## Cd2HgSe3 in Cc, +1.5% biaxial strain in the (001) plane
PBEsol results
cell volume per atom: 28.8 Å3/atom

## NaSrLaBr6 in P3
r2SCAN results
cell volume per atom: 29.4 Å3/atom

## ordered Mg0.5Zn0.5O in Pmmn, #59
PBEsol results
cell volume per atom: 9.5 Å3/atom

## SAt in P-1, #2
PET-MAD-S 1.6+D3(BJ) (machine-learned potential) results
cell volume per atom: 37.4 Å3/atom

## Co2AlSi in Fm-3m, #225, +0.8% biaxial strain in the (110) plane
PBEsol results
cell volume per atom: 10.9 Å3/atom

## ordered Sn0.25Si0.75 in Pmm2, #25
r2SCAN results
cell volume per atom: 23.4 Å3/atom

## Al2In2N2PAs in Cm, #8
r2SCAN results
cell volume per atom: 18.0 Å3/atom

## 4H-SnS2 in P63mc, at 1.5 GPa
rev-vdW-DF2 results
cell volume per atom: 22.1 Å3/atom

## KNa2Au3SbAs in R3m
r2SCAN results
cell volume per atom: 25.3 Å3/atom

## ordered Cs0.5Na0.5LiTe in P4mm, #99
PBEsol results
cell volume per atom: 31.6 Å3/atom

## CdCu in P4/mmm, #123
AM05 results
cell volume per atom: 15.4 Å3/atom

## In3AsSb2 in P-4m2, #115
PBEsol results
cell volume per atom: 32.4 Å3/atom